The reaction O-H* + WF6 → O-WF5* + HF on a-HfO₂ with a surface OH coverage of 6.7 per nm² (1.19 nm² cell, gas at 10 Pa) was studied in transition-state theory on ωB97M-V//r2SCAN+rVV10 (remark: r2SCAN+rVV10 missed its lab check on sticking probabilities; a higher saddle may lie on the way; a lower path may exist; includes a rearrangement of the surface; one patch of a glass that a learned potential made), where its common logarithm of the net per-site reaction rate in s⁻¹ at 150 °C, competition from other reactions ignored equals -1.6, its common logarithm of the net per-site reaction rate in s⁻¹ at 250 °C, competition from other reactions ignored equals 1.2, its common logarithm of the net per-site reaction rate in s⁻¹ at 350 °C, competition from other reactions ignored equals 3.0 and its common logarithm of the net per-site reaction rate in s⁻¹ at 450 °C, competition from other reactions ignored equals 3.9.
the gas-phase reaction AsH2Et → AsH + C2H6 was studied in r2SCAN-D4//PBE0-D3(BJ) (remark: not checked against measurements), where its ΔH_298K for the reaction equals 122.1 kJ mol⁻¹.
An O atom (bonded to 3 In at 2.06 to 2.18 Å) in amorphous phase of In-Ga-Zn-O with 5:1:3 cation stoichiometry (defect-free, quenched sample 3) was studied in r2SCAN with semicore states (remark: such values missed their lab check; a learned potential made the glass), where its NQCC C_Q for ¹⁷O equals 4.85 MHz.
Within optB88-vdW//rev-vdW-DF2, the reaction Si2H6* → SiH3SiH2* + H* on Si-terminated tetragonal MoSi2(112) precovered with 7.3 O per nm² (1.24 nm² cell) (remark: the same calculation in rev-vdW-DF2 missed its lab check on clean surfaces' barriers; the layer has a lower arrangement that the search missed; the surface itself rearranges; counts from the reactant's rearranged layer; may include a further rebuilding of the surface; a lower path may have been missed; any barrier to entering the layer is left out) is found to have an E_TS − E(gas-phase reactant) of -0.13 eV.
electron-impact ion-pair formation from gas-phase SeBr(NH₂) giving Se(NH₂)⁺ and Br⁻ was studied in B2GP-PLYP-D3(BJ)//ωB97X-D3(BJ) (remark: not checked against measurements), where its thermodynamic energy threshold E_thr at 0 K equals 7.36 eV.
gaseous c-C3F6O⁺ (doublet, rearranged, cation of: hexafluoropropylene oxide) was studied in ωB97X-D3(BJ), where its maximum Hirshfeld spin population on a single F atom equals 0.14, its min. Hirshfeld spin on one C atom equals 0.03, its maximum Hirshfeld spin population on a single C atom equals 0.66 and its Hirshfeld atomic spin population of oxygen equals 0.06.
Within r2SCAN on r2SCAN+rVV10 geometries, 2H-WSe2 (P63/mmc) with P on 1.56% of the Se sites (5.0×10²⁰ cm⁻³) (bulk layered crystal, periodic array of neutral dopants, at the undoped r2SCAN+rVV10 lattice) (remark: not checked against measurements) is found to have a SOC correction to E_V − E_F in a rigid-band model of the pristine host at equal hole density of -0.053 eV.
Within HSE06 on r2SCAN geometries, an O atom (bonded to 2 In and 2 Zn at 2.02 to 2.20 Å) in amorphous InGaZnO4 (cooled at 3 K/ps) (defect-free, quenched sample 3) (remark: such values missed their lab check; a learned potential made the glass) is found to have a NQCC C_Q for ¹⁷O of 1.57 MHz.
Within r2SCAN+rVV10, the reaction Zr-O + H2O → Zr-OH + H-O of one molecule with one Zr-O bond in amorphous ZrSiO4 (at one 2.09 Å bond picked for a low transition state, with the attacked Zr bonded to 5 O, and the leaving O to 3 Zr at angles of 98° and 149° to the bond, in the product) (remark: a learned potential made the glass; other bonds change too; the attacked bond doesn't fully break) is found to have a distance between the attacked Zr and the leaving O of 2.27 Å, a d(Zr–O) between the attacked atom and the O from the molecule of 2.27 Å, a distance between the attacking molecule's oxygen and the transferring hydrogen of 1.96 Å and a distance between the leaving O and the transferred H of 0.98 Å.
Within GGA-PBEsol, Ir on Si's site paired with one Si vacancy in IrSi (No. 62) (remark: the same calculation in r2SCAN missed its lab check on diffusion in compounds; the perfect crystal would probably distort at 0 K; a lower path may exist; the crystal distorts easily, so it may depend on the cell; may not be converged with the cell's size) is found to have an activation energy for diffusion along a (formation + migration), stoichiometric crystal at 300 °C of 5.15 eV and an activation energy for diffusion along c (formation + migration), stoichiometric crystal at 300 °C of 5.15 eV.
Sn_S in a penta-PdS₂ single layer without substrate was studied in HSE (remark: such values missed their lab check), where its (+/0) level relative to the valence band maximum equals -0.25 eV, its (+/0) level's depth below the conduction band minimum equals 2.44 eV, its ε(+1/0) − E_vac equals -6.45 eV, its (0/-) level relative to the valence band maximum equals 1.82 eV, its (0/-) level's depth below the conduction band minimum equals 0.37 eV and its ε(0/-1) − E_vac equals -4.38 eV.
Within r²SCAN, Sn on Ni's site in B2 NiAl (Pm-3m) (remark: not checked against measurements) is found to have a V_rel of 14.9 Å^3, a formation energy sensitivity to equibiaxial tensile strain in the (001) plane, ∂E_form/∂ε of -118 meV/% and a strain derivative of the defect formation energy under uniaxial tension along [100] of -36 meV/%.
The reaction H* + H* → H2(g) (recombinative desorption) at neighbouring atoms of two dimers in one row (Si-H and Ge-H) on otherwise clean Si₀.₅Ge₀.₅(001)-(2×1) coherently strained to Si (−2.0% strain) (2.36 nm² cell) was studied in r2SCAN+rVV10 (remark: one random arrangement of the alloy), where its d(H–H) at the TS (bond formed) equals 0.85 Å, its TS bond length of the Si–H bond that is cleaved equals 2.03 Å, its TS bond length of the Ge–H bond that is cleaved equals 2.11 Å and its lower bound on the TS imaginary frequency equals 291 cm-1.
Within ωB97M-V//ωB97X-D3(BJ), SnH₃(NiPr₂) → SnH₂(NiPr₂) + H (gas phase) (remark: not checked against measurements) is found to have a D_0 of 3.01 eV.
Within HSE06 on r2SCAN geometries, a Zn atom (neighbours O at 1.95, 1.97 and 2.03 Å; H at 1.64 Å; nearest metal Zn at 2.82 Å; 1.64 Å from the defect) at an O vacancy holding one H (charge -1; as H on metal; the missing O was bonded to 2 In and 2 Zn; nearest metals Zn at 1.8 Å, In at 2.0 Å, In at 2.3 Å, Zn at 2.4 Å and Zn at 3.3 Å) in amorphous In-Zn oxide (In:Zn = 1:3) (remark: such values missed their lab check; a learned potential made the glass; it may ionize in a larger cell; metals trap two of the electrons, and in HSE06 such forms are almost never as stable as charge +1) is found to have a ⁶⁷Zn quadrupole coupling C_Q (eQV_zz/h) of 18.4 MHz and an electric-field-gradient (EFG) asymmetry η of 0.65.
gaseous Nb(SH) (name: (sulfanyl)niobium) was studied in ωB97M-V//ωB97X-D3(BJ) (remark: not checked against measurements), where its ionisation energy (vertical) equals 6.93 eV, its adiabatic ionization potential equals 6.91 eV and its VEA equals 0.89 eV.
the gas-phase dissociation GeH3(OMe) → GeH3 + OCH3 was studied in r2SCAN-D4//ωB97X-D3(BJ) (remark: not checked against measurements), where its D_0 equals 3.43 eV.
Within r²SCAN, an O atom (bonded to 4 In at 2.09 to 2.29 Å) in amorphous phase of In-Ga-Zn-O with 10:1:1 cation stoichiometry (defect-free, quenched sample 2) (remark: such values missed their lab check; a learned potential made the glass) is found to have a NQCC C_Q for ¹⁷O of -2.97 MHz and an electric-field-gradient (EFG) asymmetry η of 0.61.
Within ωB97M-V/SMD//B3LYP-D4, the aqueous cleavage of the Si-N bond of SiF2-NH in the ring SiF2NH(SiH2NH)2 (a cluster model of silicon nitride) by water (3 further explicit waters, in pure water, associative path) (remark: this method missed its lab check; the change with temperature is unreliable; ωB97M-V's Si-N barriers are far below those from measured etch rates) is found to have a Gibbs free energy barrier at 80 °C (largest rise from the reactants or any preceding minimum) of 67.4 kJ mol⁻¹, a decadic logarithm of the Eyring–Polanyi rate per bond in s⁻¹ at 80 °C in neat water of 2.9, a Gibbs free energy barrier at 160 °C (largest rise from the reactants or any preceding minimum) of 82.9 kJ mol⁻¹ and a decadic logarithm of the Eyring–Polanyi rate per bond in s⁻¹ at 160 °C in neat water of 3.0.
Within r²SCAN, a Zn atom (bonded to 4 O; 2.62 Å from the defect) at an O vacancy (charge +2; the missing O was bonded to 1 Ga and 2 Zn; nearest metals Zn at 2.4 Å, Zn at 2.6 Å, Ga at 2.8 Å, Ga at 3.4 Å and Ga at 3.4 Å) in amorphous phase of In-Ga-Zn-O with 1:3:2 cation stoichiometry (remark: not checked against measurements; a learned potential made the glass; without the cell's charged background, about 0.2 eV higher per unit of positive charge; with the core hole its sign may differ) is found to have a Zn 1s XPS binding energy shift (initial-state approximation) referenced to the mean of all Zn sites in the defect-free film of 0.29 eV and an initial-state Zn 1s core-level shift (CLS) from the same atom's binding energy in the pristine structure of 0.17 eV.
Within harmonic transition-state theory on rev-vdW-DF2, dissociation of adsorbed Cu(cyclo[CH₂CH₂CHCHCH₂CHCHCH]) into Cu* and cyclo[CH₂CH₂CHCHCH₂CHCHCH]* on Cu(111) (remark: this method missed its lab check on barriers; DFT didn't follow the whole path) is found to have a base-10 logarithm of the forward reaction rate constant in s⁻¹ at 200 °C of 4.9, a base-10 logarithm of the forward reaction rate constant in s⁻¹ at 300 °C of 6.1, a base-10 logarithm of the forward reaction rate constant in s⁻¹ at 400 °C of 6.9 and a common logarithm of the rate constant of the back reaction in s⁻¹ per site, at 300 °C and unit coverages of 9.6.
Within ωB97M-V//r2SCAN+rVV10 with a CCSD(T) cluster correction, the etch step (*O)2SiF(OH) + HF(g) + H2O(g) → (*O)SiF2(OH) + *OH + H2O(g) (HF breaking the Si-O back bond, with H2O as the proton's relay) on OH-covered SiO₂ (0001) surface (α-quartz model) with 9.7 silanediol-type hydroxyls per nm², counted as OH (1.44 nm² cell) (remark: r2SCAN+rVV10 missed its lab check on barriers; a higher saddle may lie on the way; the saddle covers only a later part of the step) is found to have an intrinsic barrier from the adsorbed state of 1.45 eV and a transition state energy with respect to the separated reactants of 0.55 eV.
the gas-phase reaction [AlMe2(OtBu)]2 → 2 AlMe2(OtBu) was studied in a collision-limit estimate on r2SCAN-D4//PBE0-D3(BJ) (remark: not checked against measurements), where its upper limit of log10 k∞ (k∞ in s⁻¹) at 200 °C equals -6.7, its upper limit of log10 k∞ (k∞ in s⁻¹) at 300 °C equals -1.8 and its upper limit of log10 k∞ (k∞ in s⁻¹) at 400 °C equals 1.6.
Within HSE, interstitial H near the strained-Si₀.₇₅Ge₀.₂₅/Si(001) interface (pseudomorphic) (1.3 Å into the Si from interface 1, bonded to 2 Si at charge +1, bonded to 1 Si at charge -1) (remark: one site in one model; this method missed its lab check; includes rebonding) is found to have a ΔQ (+1/-1) of 5.0 amu^½ Å.
Within RPBE//rev-vdW-DF2, the dissociation of adsorbed CN into C and N adatoms on Ru(0001) at an initial N coverage of 5.9 nm⁻² (1.02 nm² cell) is found to have an E_a from the adsorbed reactant of 2.36 eV, a reverse activation barrier from the separately adsorbed products of 1.75 eV and a transition-state energy relative to that on the clean surface, both referenced to the gas phase of 1.61 eV.
perovskite SrTiO3 with 1 Zn for Ti and 1 O vacancy in 4 formula units (lowest arrangement found, stress-free, space group Cm) was studied in r2SCAN+rVV10 (remark: not checked against measurements; its symmetry isn't settled), where its effective coordination number (ECN) of titanium equals 5.5, its maximum displacement of titanium atoms from their ideal sites equals 0.17 Å, its mean bond distance around Zn equals 2.007 Å, its shortest nearest-neighbour bond length at Zn sites equals 1.949 Å, its effective coordination number (ECN) of zinc equals 4.4 and its maximum displacement of zinc atoms from their ideal sites equals 0.10 Å.
the gas-phase reaction e + SiHBrI₂ → SiBrI₂ + H⁺ + 2e was studied in PBE0-D3(BJ)//ωB97X-D3(BJ) (remark: not checked against measurements), where its thermodynamic energy threshold E_thr at 0 K equals 17.02 eV.
Within ωB97M(2) with measured sublimation enthalpies and rev-vdW-DF2's formation energy of the solid, the reaction Ti(N(CH3)2)4(g) + 2 SiH2Cl2(g) → TiSi2(s) + 4 CH3NCH2(g) + 2 H2(g) + 4 HCl(g) (remark: the same calculation in ωB97M-V missed its lab check) is found to have a ΔH_rxn(298 K) of 6.85 eV.
polar orthorhombic ZrO₂ (space group Pca2_1) with 12.5% of the cations replaced by V and 6.25% of the anions replaced by N (stress-free, one quasi-random Zr28V4O60N4 cell, single domain, axis 1 the long one and 3 along the polarization as counted from fluorite) was studied in DFT-LDA (remark: not checked against measurements; a more distorted form of the stress-free polar phase is lower), where its d33 piezoelectric coefficient equals -1.3 pm/V, its d31 piezoelectric coefficient equals -18.9 pm/V, its d32 piezoelectric coefficient equals -7.9 pm/V, its d15 piezoelectric coefficient equals -19.6 pm/V, its d24 piezoelectric coefficient equals 8.2 pm/V and its d33,f of a substrate-clamped film along the c axis equals -7.73 pm/V.
Within harmonic transition-state theory on RPBE//rev-vdW-DF2, c-[C(CHC)CCHCHCH]* → CCHCHCHCCHC* on Rh(211) is found to have a base-10 logarithm of the forward reaction rate constant in s⁻¹ at 200 °C of 3.5, a base-10 logarithm of the forward reaction rate constant in s⁻¹ at 300 °C of 5.2, a base-10 logarithm of the forward reaction rate constant in s⁻¹ at 400 °C of 6.4 and a log10(k_rev/s⁻¹) at 300 °C of 2.4.
MgO (No. 225) (in tension along [100], other stresses relaxed) was studied in r²SCAN (remark: not checked against measurements; in r2SCAN an instability sets in before the peak), where its nominal tensile strain at the stress maximum equals 17.5 %.
Within harmonic transition-state theory on optB88-vdW//rev-vdW-DF2, the reaction H2* + Br* → HBr* + H* on Si-terminated TiSi(210) (axes b < c < a) (remark: the same calculation in rev-vdW-DF2 missed its lab check on barriers) is found to have a base-10 logarithm of the per-site forward rate constant in s⁻¹ at 200 °C and unit coverages of -2.9, a base-10 logarithm of the per-site forward rate constant in s⁻¹ at 300 °C and unit coverages of 0.0, a base-10 logarithm of the per-site forward rate constant in s⁻¹ at 400 °C and unit coverages of 2.0 and a common logarithm of the rate constant of the back reaction in s⁻¹ per site, at 300 °C and unit coverages of 10.4.